Computed values

* HfWN (P3m1), neutral W-on-Hf antisite, 27-atom cell: vdW-DF3-opt1 density of electronic states g(E) within roughly 0.4 eV on either side of the Fermi level 0.414 states/eV per atom
* ScNbPd14 (P4/mmm, No. 123), neutral vacant Pd site (Va_Pd) (site 5 of 5), cell size N_atoms = 32: DFT-PBEsol density of electronic states g(E) within roughly 0.4 eV on either side of the Fermi level 0.971 states/eV per atom
* titanium disilicide (TiSi2) (P3212, No. 153), Sn at the Ti position (Sn_Ti), 1 of 9 replaced: rMS-RPBEl density of electronic states g(E) within roughly 0.4 eV on either side of the Fermi level 0.374 states/eV per atom
* Hf3Zr3CN5 (Pmm2, No. 25), neutral vacant N site (Va_N) (site 5 of 5), cell size N_atoms = 24: DFT-HSE06 density of electronic states g(E) within roughly 0.4 eV on either side of the Fermi level 0.241 states/eV per atom